Calculated properties

## BaBiAlSe4 in #11
HSE06 results
calculated minimum direct band gap: 2.23 eV
calculated band gap including spin-orbit coupling: 1.66 eV
calculated direct band gap with SOC: 1.78 eV

## CaPbCdCl6 in #163
HSE06 results
calculated minimum direct band gap: 4.84 eV
calculated band gap including spin-orbit coupling: 4.12 eV
calculated direct band gap with SOC: 4.12 eV

## BaAg2AlF8 in #2
HSE06 results
calculated minimum direct band gap: 0.94 eV

## RbNiThS3 in #63
r²SCAN+rVV10 results
calculated minimum direct band gap: 0.76 eV
calculated band gap including spin-orbit coupling: 0.73 eV

## C4H8Br2CdO4Pb2 in #2
r²SCAN+rVV10 results
calculated minimum direct band gap: 3.66 eV
calculated band gap including spin-orbit coupling: 3.35 eV

## MgCd2(PO4)2 in #2
HSE06 results
calculated minimum direct band gap: 4.99 eV
calculated band gap including spin-orbit coupling: 4.85 eV

## AGGS in #1
r²SCAN results
calculated minimum direct band gap: 1.90 eV
expt.: AgGaGeS4 (Fdd2): band gap = 2.83 eV

## Ag2CuSbS4 in #121
HSE06 results
calculated minimum direct band gap: 0.69 eV
calculated band gap including spin-orbit coupling: 0.68 eV
calculated direct band gap with SOC: 0.68 eV

## K3WCl2F6 in #164
r²SCAN+U results
calculated minimum direct band gap: 2.17 eV
calculated band gap including spin-orbit coupling: 2.03 eV

## BaSnS3 in #62
HSE06 results
calculated minimum direct band gap: 1.94 eV
calculated band gap including spin-orbit coupling: 1.68 eV
calculated direct band gap with SOC: 1.91 eV

## C3H5F5O2S in #14
HSE06 results
calculated minimum direct band gap: 6.44 eV
calculated band gap including spin-orbit coupling: 6.43 eV

## C4H5NO2S2 in #19
HSE06 results
calculated minimum direct band gap: 4.01 eV
calculated band gap including spin-orbit coupling: 3.97 eV